Computed values

Compound & Theory & Remark & per-path rate constant for interlayer hopping down the step at 25 °C [s⁻¹] & per-path rate constant for interlayer hopping down the step at 100 °C [s⁻¹] & per-path rate constant for interlayer hopping down the step at 250 °C [s⁻¹] & per-path rate constant for interlayer hopping down the step at 400 °C [s⁻¹] \\
\hline
single Al atom adsorbed at the B step edge (triangular microfacet) of Os(0001) & transition-state theory on PBEsol with r2SCAN+rVV10's prefactor & the same calculation in r2SCAN+rVV10 missed its lab check on barriers & 1e+06 & 2.2e+07 & 7.1e+08 & 4.9e+09 \\